First-principles data

Formula & Symmetry & Theory & Remark & Li$_2$BiNbO$_6$–Li$_2$BiSbO$_6$ mixing energy (Amm2 endmembers as reference) [meV atom⁻¹] \\
\hline
Li4Bi2NbSbO12 & Imm2 & r²SCANh & doubtful: it includes the strain energy of another functional's geometry & 0.929 \\